Crystal	Space group	System	observed	Theory	Remark	Result
β-titanium trichloride	-	Zr substitutional on Ti, dopant: Zr, 25%	-	PBE+D3(BJ)	doubtful: the k-mesh, or the interpolation on it, may be too coarse	spin polarization near E_F 44.52 %; total spin moment per cell 0.665 μB; maximum local spin moment 0.216 μB
VSnO4	Cmmm	neutral O vacancy (next to 1 Sn and 2 V), 24-atom cell	-	DFT (LDA)	-	spin polarization near E_F 89.21 %; total spin moment per cell 5.975 μB; maximum local spin moment 1.388 μB
CuNi	P6̄m2	Fe substitutional on Ni (site 3 of 3), dopant: Fe, 6.67%	-	DFT-PBEsol	doubtful	spin polarization near E_F -43.00 %
bcc iron	-	-	ordered moment = 2.175 μB (α, for Fe, 300 K, spin moment)	DFT (LDA)	-	spin polarization near E_F 33.09 %; maximum local spin moment 2.067 μB